DFT results

cubic MgCu4Bi [F-43m]
functional: r2SCAN
electronic DOS at the Fermi energy: 0.27 per eV per atom

orthorhombic Fe7Co [Pmmm]
functional: r2SCAN
width of the photon-energy range with hyperbolic dispersion: 0.00 eV
absorptive part ε2 of the interband dielectric function averaged from 800 to 2500 nm: 20

tetragonal LaRhAsO [P4/nmm]
functional: r2SCAN
enthalpy of formation: -2.17 eV per atom

Ca3LaCr2Ti2O12 [P1]
functional: r2SCAN+U
average volume per atom: 11.2 Å³ per atom

SrMgPt [Pnma]
functional: r2SCAN
shear modulus: 27.0 GPa
Young modulus: 69.9 GPa
Poisson coefficient: 0.29
ρ: 7.07 g/cm^3
bulk modulus B: 56.1 GPa
Ranganathan–Ostoja-Starzewski anisotropy index: 0.51

WFePd4 [P4/mmm]
functional: r2SCAN
enthalpy of formation: -0.09 eV per atom

monoclinic CuCoMnSe3 [P2_1/m]
functional: r2SCAN+rVV10
saturation magnetization: 0.13 T
spin polarisation P(EF): 55 %

hexagonal HfRe2 [P6_3/mmc]
functional: r2SCAN
absorptive part ε2 of the interband dielectric function averaged from 800 to 2500 nm: 43

orthorhombic Y4Bi3As [Cmmm]
functional: r2SCAN+rVV10
bulk modulus: 65 GPa

LaPdCuSb2 [P4/nmm]
functional: r2SCAN
Cu–Sb nearest-neighbor distance: 2.52 Å
Pd–Sb nearest-neighbor distance: 2.70 Å
La–Pd nearest-neighbor distance: 3.38 Å

Ag2InGa [R3m]
functional: r2SCAN
Ga quadrupolar coupling magnitude: 24.6 MHz
frequency of the uppermost Ga NQR line: 12.3 MHz

Ba3VS5 [Pnma]
functional: r2SCAN+rVV10
Ba 5p orbital occupancy per atom: 6.0
occupied Ba 5p band centre relative to the VBM: -13.13 eV
V 3d orbital occupancy per atom: 3.8
occupied V 3d band centre relative to the VBM: -3.16 eV
S 3p orbital occupancy per atom: 5.1
occupied S 3p band centre relative to the VBM: -2.94 eV